DFT (PBEsol) predicts that W substituting for Co at the coincidence interface of Si-terminated CoSi₂(111) with Ta-terminated WC-type TaN(0001) (one solute atom per 0.86 nm², matched at 7:12 surface cells, rotated by 10.9°, TaN strained by -2.2% and -2.2%) (remark: the same calculation in r2SCAN missed its lab check; an idealized interface, with no sites tried inside the TaN; the conductor would break within itself first) has a Rice-Wang change in work of separation per solute atom, solute on the CoSi₂ fracture surface (negative if embrittling) of 1.12 eV.
transition-state theory on HSE06-D3(BJ)//r2SCAN+rVV10 predicts that the reaction H2S(g) → SH* + H* (dissociative adsorption) at facing atoms of two dimer rows (bare Si and bare Si) on clean (001) surface of silicon with 2×1 periodicity (2.36 nm² cell) (remark: r2SCAN+rVV10 missed its lab check on barriers; a state with two lone dangling bonds may have a lower, spin-polarized form) has a log10 of the rate constant in s⁻¹ from the adsorbed state at 400 °C of 11.0, a log10 of the rate constant in s⁻¹ from the adsorbed state at 600 °C of 11.3, a log10 of the rate constant in s⁻¹ from the adsorbed state at 800 °C of 11.6 and a log10 of the rate constant in s⁻¹ from the adsorbed state at 1000 °C of 11.8.